Simulation summary

1. ReNbS<sub>3</sub>Te [No. 156]: PBE+D3(BJ) calculated density 7.082 g/cm3, average nearest-neighbor distance 2.480 Å, a-axis lattice constant 3.347 Å, unit-cell edge length c 12.15 Å, avg. NN distance at the Nb site (3 neighbors) 2.438 Å
2. GaYN<sub>2</sub> [No. 8], on the lattice of InGaN2: DFT-PBEsol CBM effective mass 0.27 m_e
3. diamond (carbon), +3% biaxial strain in the (110) plane, other dimensions held: PET-OMat-S+D3(BJ) (machine-learned potential) strain energy E<sub>s</sub> 36.27 meV atom⁻¹, mean in-plane stress (negative in compression) 32.28 GPa
4. BaC<sub>2</sub> (barium carbide) [No. 166]: DFT-r2SCAN structural energy difference relative to the I4/mmm form 68.90 meV atom⁻¹
5. ScSbSTe2 [Pm]: DFT-PBEsol volume 28 A^3/atom
6. TaCrN<sub>2</sub> [No. 123]: MACE-MPA-0 (machine-learned potential) volume 10 A^3/atom
7. Ga4TeSe3 [P3m1], +0.5% biaxial strain in the (0001) plane: HSE06@PBE computed band gap E<sub>g</sub> 1.0 eV
8. ordered Ga<sub>0.5</sub>Al<sub>0.5</sub>As [No. 156], +2% biaxial strain in the (0001) plane: SevenNet-0+D3(BJ) (machine-learned potential) lowest optical-branch frequency at the BZ center (negative for an imaginary mode) 72.61 1/cm
9. Ni<sub>4</sub>Pd<sub>4</sub>CoFe<sub>3</sub> [No. 25]: EAM (force field) compression modulus 156 GPa
10. Pt<sub>2</sub>Co<sub>3</sub>Mn<sub>3</sub> [No. 115], -0.5% uniaxial strain along [001]: DFT-PBE average transverse strain 0.178 %
11. Cu<sub>5</sub>Ni<sub>2</sub> [No. 12], +1.2% biaxial strain in the (001) plane: EAM (force field) volume 12 A^3/atom
12. ordered W<sub>0.5</sub>Mo<sub>0.5</sub> [No. 67], at 12 GPa: PET-OMat-S (machine-learned potential) (remark: without LO-TO splitting) highest optical phonon frequency at Γ 269 1/cm